Computed values

Cs2NaAmI6 [Fm-3m] by r2SCAN+rVV10 => electron DOS mass mde 1.7 mₑ, NC (300 K) 5.4e+19 per cm³, energy difference from the first conduction band to the next with the same spin 3.24 eV, energy offset to the CBM of the other spin channel 2.84 eV, hole mass 2.1 mₑ, m*_DOS,h 3.7 mₑ
monoclinic Rb3Ce2YS6 [C2/m] by r2SCAN+rVV10 => electron DOS mass mde 1.3 mₑ, NC (300 K) 3.6e+19 per cm³, energy difference from the first conduction band to the next with the same spin 0.08 eV, energy offset to the CBM of the other spin channel 0.11 eV, m*_DOS,h 14 mₑ, NV (300 K) 1.3e+21 per cm³
hexagonal ordered W0.5Mo0.5S2 [P-6m2] by r2SCAN+rVV10 => electron DOS mass mde 2.3 mₑ, NC (300 K) 9e+19 per cm³, energy of the next conduction band above the lowest one 0.37 eV, hole mass 0.73 mₑ, m*_DOS,h 0.72 mₑ, NV (300 K) 1.5e+19 per cm³
P2O5 [Fdd2] by DFT (r2SCAN) => electron DOS mass mde 0.55 mₑ, NC (300 K) 1e+19 per cm³, energy of the next conduction band above the lowest one 1.61 eV, hole mass 9.7 mₑ, m*_DOS,h 9.2 mₑ, NV (300 K) 7.1e+20 per cm³
trigonal GeAs4Te7 [P-3m1] by r2SCAN+rVV10 => electron DOS mass mde 0.75 mₑ, NC (300 K) 1.6e+19 per cm³, energy of the next conduction band above the lowest one 0.06 eV, hole mass 0.22 mₑ, m*_DOS,h 0.77 mₑ, NV (300 K) 1.7e+19 per cm³
monoclinic C15H13FN2O [C2] by r2SCAN+rVV10 => electron DOS mass mde 3.1 mₑ, NC (300 K) 1.4e+20 per cm³, energy of the next conduction band above the lowest one 0.04 eV, hole mass 4.0 mₑ, m*_DOS,h 9.4 mₑ, NV (300 K) 7.3e+20 per cm³
trigonal TlTa(PO4)2 [P-3m1] by DFT (r2SCAN) => electron DOS mass mde 2.4 mₑ, NC (300 K) 9.3e+19 per cm³, energy of the next conduction band above the lowest one 0.26 eV, hole mass 4.8 mₑ, m*_DOS,h 12 mₑ, NV (300 K) 1e+21 per cm³
rhombohedral Tl2AgCo3F12 [R-3m] by r2SCAN+U => electron DOS mass mde 7.4 mₑ, NC (300 K) 5.1e+20 per cm³, energy difference from the first conduction band to the next with the same spin 0.03 eV, energy offset to the CBM of the other spin channel 0.15 eV, hole mass 15 mₑ, m*_DOS,h 11 mₑ
monoclinic NiIr2F8 [C2/m] by r2SCAN+U => electron DOS mass mde 6.1 mₑ, NC (300 K) 3.8e+20 per cm³, energy difference from the first conduction band to the next with the same spin 0.34 eV, hole mass 3.7 mₑ, m*_DOS,h 9.4 mₑ, NV (300 K) 7.2e+20 per cm³
monoclinic NaHg2AcF8 [P2/m] by DFT (r2SCAN) => electron DOS mass mde 0.55 mₑ, NC (300 K) 1e+19 per cm³, energy of the next conduction band above the lowest one 1.63 eV, hole mass 12 mₑ, m*_DOS,h 13 mₑ, NV (300 K) 1.1e+21 per cm³
monoclinic Ba2ZnF8 [C2/m] by DFT (r2SCAN) => electron DOS mass mde 10 mₑ, NC (300 K) 8.4e+20 per cm³, energy difference from the first conduction band to the next with the same spin 0.53 eV, hole mass 9.6 mₑ, m*_DOS,h 13 mₑ, NV (300 K) 1.2e+21 per cm³
orthorhombic Cs2RbF3 [Immm] by DFT (r2SCAN) => electron DOS mass mde 0.44 mₑ, NC (300 K) 7.3e+18 per cm³, energy of the next conduction band above the lowest one 1.12 eV, hole mass 2.3 mₑ, m*_DOS,h 6.8 mₑ, NV (300 K) 4.5e+20 per cm³
monoclinic BaCoNpO5 [C2/c] by r2SCAN+U => electron DOS mass mde 1.8 mₑ, NC (300 K) 6.1e+19 per cm³, energy difference from the first conduction band to the next with the same spin 0.11 eV, energy offset to the CBM of the other spin channel 0.31 eV, hole mass 2.4 mₑ, m*_DOS,h 1.4 mₑ
trigonal Tl3Mn2SnF9 [P-3m1] by r2SCAN+U => electron DOS mass mde 1.5 mₑ, NC (300 K) 4.5e+19 per cm³, energy difference from the first conduction band to the next with the same spin 0.19 eV, hole mass 3.8 mₑ, m*_DOS,h 5.0 mₑ, NV (300 K) 2.8e+20 per cm³
monoclinic Ba2Ti3O8 [C2/m] by DFT (r2SCAN) => electron DOS mass mde 4.8 mₑ, NC (300 K) 2.6e+20 per cm³, energy of the next conduction band above the lowest one 0.14 eV, hole mass 2.3 mₑ, m*_DOS,h 4.4 mₑ, NV (300 K) 2.3e+20 per cm³
trigonal RbMnSbCl6 [P312] by r2SCAN+U+rVV10 => electron DOS mass mde 3.2 mₑ, NC (300 K) 1.4e+20 per cm³, energy difference from the first conduction band to the next with the same spin 0.02 eV, hole mass 31 mₑ, m*_DOS,h 19 mₑ, NV (300 K) 2e+21 per cm³
Ag2AlAsS4 [P1] by DFT (r2SCAN) => electron DOS mass mde 1.2 mₑ, NC (300 K) 3.5e+19 per cm³, energy of the next conduction band above the lowest one 0.49 eV, hole mass 2.1 mₑ, m*_DOS,h 3.7 mₑ, NV (300 K) 1.8e+20 per cm³
KBiHgS3 [P21/m] by r2SCAN+rVV10 => electron DOS mass mde 1.1 mₑ, NC (300 K) 3e+19 per cm³, energy of the next conduction band above the lowest one 0.24 eV, hole mass 1.3 mₑ, m*_DOS,h 4.8 mₑ, NV (300 K) 2.6e+20 per cm³
rhombohedral Ba2TiO3(TeO3) [R3] by DFT (r2SCAN) => electron DOS mass mde 1.7 mₑ, NC (300 K) 5.4e+19 per cm³, energy of the next conduction band above the lowest one 0.20 eV, hole mass 0.89 mₑ, m*_DOS,h 0.86 mₑ, NV (300 K) 2e+19 per cm³
orthorhombic LiInF4 [Pbcn] by DFT (r2SCAN) => electron DOS mass mde 0.59 mₑ, NC (300 K) 1.1e+19 per cm³, energy of the next conduction band above the lowest one 0.76 eV, hole mass 9.7 mₑ, m*_DOS,h 11 mₑ, NV (300 K) 9.6e+20 per cm³
trigonal K2LiIrH6 [P-3m1] by DFT (r2SCAN) => electron DOS mass mde 1.9 mₑ, NC (300 K) 6.6e+19 per cm³, energy of the next conduction band above the lowest one 0.65 eV, hole mass 39 mₑ, m*_DOS,h 41 mₑ, NV (300 K) 6.7e+21 per cm³
monoclinic CsAsOF4 [P21/c] by DFT (r2SCAN) => electron DOS mass mde 0.85 mₑ, NC (300 K) 2e+19 per cm³, energy of the next conduction band above the lowest one 0.30 eV, hole mass 32 mₑ, m*_DOS,h 21 mₑ, NV (300 K) 2.3e+21 per cm³
rhombohedral Cs2K2CdSb2 [R-3m] by r2SCAN+rVV10 => electron DOS mass mde 0.28 mₑ, NC (300 K) 3.8e+18 per cm³, energy of the next conduction band above the lowest one 1.30 eV, hole mass 1.6 mₑ, m*_DOS,h 3.7 mₑ, NV (300 K) 1.8e+20 per cm³
triclinic C12H10N2O5 [P-1] by r2SCAN+rVV10 => electron DOS mass mde 15 mₑ, NC (300 K) 1.4e+21 per cm³, energy of the next conduction band above the lowest one 0.07 eV, m*_DOS,h 19 mₑ, NV (300 K) 2.1e+21 per cm³, splitting of the top two valence bands 0.18 eV